First-principles data

With r²SCAN+rVV10, we obtain for the reaction Ti(OiPr)4 → Ti(OiPr)3* + OiPr* (dissociative adsorption) on bare (101̄0)-oriented wurtzite ZnO substrate (A = 1.34 nm² per surface cell) (remark: crowded by its periodic images) a Bader charge on the reacting Zn atom in the transition state of 1.30 e and a Bader charge on the reacting Ti atom in the transition state of 2.28 e.